We ran MS2 on As4 Ge1 Rb2 Zn3 in C222, no. 21 ((001)-plane biaxial strain: -1%) (remark: doubtful) and found that its electronic density of states near the Fermi level (within about 0.2 eV) is 0.095 states/eV per atom.

We ran PET-OMat-S (machine-learned potential) on N4 Nb2 Ta1 Zr1 in R-3m, no. 166 (at p = 8 GPa) and found that its atomic volume is 11 A^3/atom.